DFT results

We ran HSE06+BSE on MgInGaO4 [R3m, #160] and found that its refractive index at λ = 589 nm from the Bethe–Salpeter equation is 1.980.